{"compound": "Mg2Cd2BeSe5", "space_group": "Imm2", "method": "r2SCAN meta-GGA", "mean electron effective mass [electron masses]": 0.19}
{"compound": "In₄SiGe₃P₄", "space_group": "Cm", "method": "HSE06 hybrid DFT", "mean electron effective mass [electron masses]": 0.08}
{"compound": "Sn3PtS3Se5", "space_group": "P3m1", "method": "HSE06 hybrid DFT", "mean electron effective mass [electron masses]": 0.48}
{"compound": "YIn₄P₅", "space_group": "I-4m2", "method": "HSE06 hybrid DFT", "mean electron effective mass [electron masses]": 0.13}
{"compound": "InAl₅P₆", "space_group": "P3m1", "method": "HSE06 hybrid DFT", "mean electron effective mass [electron masses]": 0.40}
{"compound": "Ba₂AuN", "space_group": "R3m", "method": "r2SCAN meta-GGA", "mean electron effective mass [electron masses]": 0.44}
{"compound": "NaAg₃HfS₄", "space_group": "P-43m", "method": "mBJ", "mean electron effective mass [electron masses]": 0.44}
{"compound": "AgAlSnTe₂S₂", "space_group": "C2", "method": "GGA-PBEsol", "mean electron effective mass [electron masses]": 0.27}
{"compound": "MgBeSi₂As₄", "space_group": "I-4", "method": "TASK", "mean electron effective mass [electron masses]": 0.36}
{"compound": "SrCaI₃Br", "space_group": "C2/m", "method": "DFT-LDA", "remark": "doubtful", "mean electron effective mass [electron masses]": 0.65}
{"compound": "LiTiRuP", "space_group": "F-43m", "method": "GGA-PBEsol", "mean electron effective mass [electron masses]": 0.64}
{"compound": "KNaLiSb", "space_group": "R3m", "method": "r2SCAN meta-GGA", "mean electron effective mass [electron masses]": 0.17}